Simulation summary

Within RPBE//PBE0-D3(BJ), the gas-phase reaction NiCl2 → NiCl + Cl is found to have a ΔHr(T = 298 K) of 360.1 kJ/mol.